First-principles data

crystal & space group & functional & E_form [eV/atom] \\
\hline
Ag1 Al2 Ti1 & P4/mmm, No. 123 & PBEsol & -0.28 \\